{"formula": "monoclinic Au7Cu11Si2(001)", "sg": "C2", "xc": "BEEF-vdW, on RPBE's structures", "adsorption energy of H by BEEF-vdW [eV]": 0.15, "adsorption energy of O by BEEF-vdW [eV]": 0.16, "adsorption energy of H less that of O by BEEF-vdW [eV]": -0.01}